DFT results

When ScZrInGa [P4mm, tetragonal] is calculated with OFR2 (remark: doubtful), the average band velocity magnitude at EF is 2.559 10⁵ m/s. When ZrIr2Zn [P4/mmm, tetragonal] is calculated with LAK (remark: doubtful), the average band velocity magnitude at EF is 5.880 10⁵ m/s. When AlZn3 [R-3m] (-1.5% biaxial strain in the (0001) plane) is calculated with r2SCAN-L (remark: doubtful), the average band velocity magnitude at EF is 13.51 10⁵ m/s. We ran rMS-RPBEl on InZn2 [C2/m, monoclinic] (remark: doubtful) and found that its average band velocity magnitude at EF is 15.04 10⁵ m/s. We ran DFT (PBEsol) on NbVPd2 [P4/mmm, tetragonal] (remark: doubtful) and found that its average band velocity magnitude at EF is 3.996 10⁵ m/s. When CaZrIr2 [P4/mmm, tetragonal] (-3% (001) biaxial strain) is calculated with DFT (PBEsol) (remark: doubtful), the average band velocity magnitude at EF is 7.049 10⁵ m/s. When Pd [R-3m, rhombohedral] is calculated with WC (remark: doubtful), the average band velocity magnitude at EF is 2.339 10⁵ m/s. When YGaAl2 [P4/mmm, tetragonal] is calculated with r2SCAN meta-GGA (remark: doubtful), the average band velocity magnitude at EF is 7.135 10⁵ m/s. We ran DFT-LDA on RuRh3 [Pmmm, orthorhombic] (remark: doubtful) and found that its average band velocity magnitude at EF is 4.607 10⁵ m/s. When Ti2SiGe [P2/m] is calculated with LDA+SOC (remark: doubtful), the average band velocity magnitude at EF is 3.323 10⁵ m/s. We ran r2SCAN+rVV10 on LaHf2Ni [P4/mmm, tetragonal] (remark: doubtful) and found that its average band velocity magnitude at EF is 2.917 10⁵ m/s. When TiZnIn2 [P4/mmm, tetragonal] (lattice parameters set to ScZnIn2 values) is calculated with r2SCAN+rVV10 (remark: doubtful), the average band velocity magnitude at EF is 5.694 10⁵ m/s.